Simulation summary

With DFT (r2SCAN), we obtain for perovskite-type RbNbO3 (Amm2) (remark: doubtful) a reciprocal of the direction-averaged inverse hole effective mass of 1.679 m_e.